Computed values

## orthorhombic Mg5Pd2In4 (space group Pbam)
DFT-r2SCAN results
formation enthalpy: -0.4 eV atom⁻¹

## orthorhombic NaAg6Al6 (space group Immm)
DFT-r2SCAN results
formation enthalpy: 0.0 eV atom⁻¹